Calculated properties

* SiO2 (amorphous, ordinary density, from bond switching), reaction Si-O + HF → Si-F + H-O of one molecule with one Si-O bond, 3 typical bonds, averaged: r2SCAN on r2SCAN+rVV10 geometries (remark: barely checked against measurements; the glass is a bond-switching model; probably about 0.2 eV too low, to judge by coupled cluster on molecules) ΔE‡ (relative to the separated gas molecule and glass) 1.28 eV, activation energy relative to the molecule's lowest-energy state next to the bond 1.54 eV